DFT results

The nearest metal to an H on metal at interstitial H (charge -1) in amorphous In-Ga-Zn oxide (In:Ga:Zn = 2:2:1) was studied in HSE06 on r2SCAN geometries (remark: such values missed their lab check; a learned potential made the glass; some sites include a lasting rearrangement of the glass; most sites probably have a lower form), where its maximum absolute ⁷¹Ga quadrupolar coupling constant C_Q among 10 sites where that atom is Ga equals 29.9 MHz, its std. dev. (1σ) of abs(C_Q) for ⁷¹Ga over 10 sites where the atom is Ga equals 6.1 MHz, its size of the quadrupole coupling C_Q of ⁷¹Ga (mean over the 3 sites where it's bonded to 3 O and 1 H) equals 20.1 MHz and its size of the quadrupole coupling C_Q of ⁷¹Ga (mean over the 6 sites where it's bonded to 4 O and 1 H) equals 18.7 MHz.
Within r2SCAN meta-GGA, the nearest metal to an H on metal at interstitial H (charge -1) in amorphous InGaO_x (In/Ga = 1/5) (remark: such values missed their lab check; a learned potential made the glass; some sites include a lasting rearrangement of the glass; most sites probably have a lower form) is found to have a mean absolute ⁷¹Ga quadrupolar coupling constant C_Q over 8 sites where that atom is Ga of 23.9 MHz, a min abs(C_Q) of ⁷¹Ga for 8 sites with Ga as that atom of 6.3 MHz, a maximum absolute ⁷¹Ga quadrupolar coupling constant C_Q among 8 sites where that atom is Ga of 34.0 MHz and a std. dev. (1σ) of abs(C_Q) for ⁷¹Ga over 8 sites where the atom is Ga of 10.1 MHz.
The metal atom (of those within 4 Å) whose 1s level changes most at interstitial H (charge +1) in amorphous In-Ga-Zn oxide (In:Ga:Zn = 1:2:1) was studied in LAK on r2SCAN geometries (remark: such values missed their lab check; a learned potential made the glass; some sites include a lasting rearrangement of the glass), where its maximum absolute ⁷¹Ga quadrupolar coupling constant C_Q among 5 sites where that atom is Ga equals 22.8 MHz and its std. dev. (1σ) of abs(C_Q) for ⁷¹Ga over 5 sites where the atom is Ga equals 4.4 MHz.
A metal with a share of the trapped electrons at an O vacancy holding one H (charge -1; with two electrons trapped on metals) in amorphous InGaO_x (In/Ga = 3/1) was studied in LAK on r2SCAN geometries (remark: such values missed their lab check; a learned potential made the glass; most sites may ionize in a larger cell; most sites are probably less stable than at charge +1), where its mean absolute ⁷¹Ga quadrupolar coupling constant C_Q over 6 sites where that atom is Ga equals 26.3 MHz, its min abs(C_Q) of ⁷¹Ga for 6 sites with Ga as that atom equals 16.3 MHz, its maximum absolute ⁷¹Ga quadrupolar coupling constant C_Q among 6 sites where that atom is Ga equals 36.2 MHz and its std. dev. (1σ) of abs(C_Q) for ⁷¹Ga over 6 sites where the atom is Ga equals 7.1 MHz.
The nearest metal to an H on metal at an O vacancy holding one H (charge +1) in a-In–Ga–Zn–O with cation ratio In:Ga:Zn = 2:1:2 was studied in HSE06 on r2SCAN geometries (remark: such values missed their lab check; a learned potential made the glass), where its mean absolute ⁷¹Ga quadrupolar coupling constant C_Q over 6 sites where that atom is Ga equals 16.6 MHz, its min abs(C_Q) of ⁷¹Ga for 6 sites with Ga as that atom equals 7.5 MHz, its maximum absolute ⁷¹Ga quadrupolar coupling constant C_Q among 6 sites where that atom is Ga equals 26.6 MHz and its std. dev. (1σ) of abs(C_Q) for ⁷¹Ga over 6 sites where the atom is Ga equals 6.6 MHz.
Within LAK on r2SCAN geometries, the nearest metal to an H on metal at an O vacancy holding one H (charge -1; with two electrons trapped on metals) in a-In–Ga–Zn–O with cation ratio In:Ga:Zn = 1:3:2 (remark: such values missed their lab check; a learned potential made the glass; some sites may ionize in a larger cell; some sites include a lasting rearrangement of the glass; most sites are probably less stable than at charge +1) is found to have a mean absolute ⁷¹Ga quadrupolar coupling constant C_Q over 10 sites where that atom is Ga of 20.4 MHz, a min abs(C_Q) of ⁷¹Ga for 10 sites with Ga as that atom of 9.1 MHz, a maximum absolute ⁷¹Ga quadrupolar coupling constant C_Q among 10 sites where that atom is Ga of 29.5 MHz, a std. dev. (1σ) of abs(C_Q) for ⁷¹Ga over 10 sites where the atom is Ga of 7.3 MHz, a size of the quadrupole coupling C_Q of ⁷¹Ga (mean over the 7 sites where it's bonded to 3 O and 1 H) of 23.2 MHz and a size of the quadrupole coupling C_Q of ⁷¹Ga (mean over the 3 sites where it's bonded to 4 O and 1 H) of 13.9 MHz.
Within LAK on r2SCAN geometries, a metal with a share of the trapped electrons at an O vacancy (charge 0) in amorphous In-Ga-Zn oxide (In:Ga:Zn = 4:1:1) (remark: such values missed their lab check; a learned potential made the glass; some sites aren't minima in HSE06) is found to have a mean absolute ⁷¹Ga quadrupolar coupling constant C_Q over 5 sites where that atom is Ga of 16.2 MHz, a min abs(C_Q) of ⁷¹Ga for 5 sites with Ga as that atom of 11.0 MHz, a maximum absolute ⁷¹Ga quadrupolar coupling constant C_Q among 5 sites where that atom is Ga of 19.9 MHz and a std. dev. (1σ) of abs(C_Q) for ⁷¹Ga over 5 sites where the atom is Ga of 3.2 MHz.
A metal with a share of the trapped electrons at interstitial H (charge -1; with two electrons trapped on metals) in amorphous Ga-Zn oxide (Ga:Zn = 1:1) was studied in LAK on r2SCAN geometries (remark: such values missed their lab check; a learned potential made the glass; some sites may ionize in a larger cell; most sites include a lasting rearrangement of the glass; most sites are probably less stable than at charge +1), where its maximum absolute ⁷¹Ga quadrupolar coupling constant C_Q among 6 sites where that atom is Ga equals 40.3 MHz and its std. dev. (1σ) of abs(C_Q) for ⁷¹Ga over 6 sites where the atom is Ga equals 7.2 MHz.
The metal atom (of those within 4 Å) whose 1s level changes most at interstitial H (charge +1) in amorphous Ga-Zn oxide (Ga:Zn = 5:1) was studied in HSE06 on r2SCAN geometries (remark: such values missed their lab check; a learned potential made the glass; some sites include a lasting rearrangement of the glass), where its maximum absolute ⁷¹Ga quadrupolar coupling constant C_Q among 4 sites where that atom is Ga equals 20.9 MHz and its std. dev. (1σ) of abs(C_Q) for ⁷¹Ga over 4 sites where the atom is Ga equals 4.5 MHz.
The metal atom (of those within 4 Å) whose 1s level changes most at an O vacancy (charge +2) in non-crystalline InGaZnO4 was studied in HSE06 on r2SCAN geometries (remark: such values missed their lab check; a learned potential made the glass; some sites include a lasting rearrangement of the glass), where its mean absolute ⁷¹Ga quadrupolar coupling constant C_Q over 11 sites where that atom is Ga equals 32.8 MHz, its min abs(C_Q) of ⁷¹Ga for 11 sites with Ga as that atom equals 10.8 MHz, its maximum absolute ⁷¹Ga quadrupolar coupling constant C_Q among 11 sites where that atom is Ga equals 68.7 MHz and its std. dev. (1σ) of abs(C_Q) for ⁷¹Ga over 11 sites where the atom is Ga equals 22.0 MHz.
Within HSE06 on r2SCAN geometries, the nearest metal to an H on metal at interstitial H (charge -1) in a-In–Ga–Zn–O with cation ratio In:Ga:Zn = 1:3:6 (remark: such values missed their lab check; a learned potential made the glass; some sites include a lasting rearrangement of the glass; most sites probably have a lower form) is found to have a maximum absolute ⁷¹Ga quadrupolar coupling constant C_Q among 7 sites where that atom is Ga of 24.3 MHz and a std. dev. (1σ) of abs(C_Q) for ⁷¹Ga over 7 sites where the atom is Ga of 3.9 MHz.
A metal with a share of the trapped electrons at an O vacancy (charge 0) in amorphous In-Ga-Zn oxide (In:Ga:Zn = 3:1:1) was studied in LAK on r2SCAN geometries (remark: such values missed their lab check; a learned potential made the glass; some sites may ionize in a larger cell), where its mean absolute ⁷¹Ga quadrupolar coupling constant C_Q over 6 sites where that atom is Ga equals 18.1 MHz, its min abs(C_Q) of ⁷¹Ga for 6 sites with Ga as that atom equals 12.7 MHz, its maximum absolute ⁷¹Ga quadrupolar coupling constant C_Q among 6 sites where that atom is Ga equals 27.6 MHz and its std. dev. (1σ) of abs(C_Q) for ⁷¹Ga over 6 sites where the atom is Ga equals 5.3 MHz.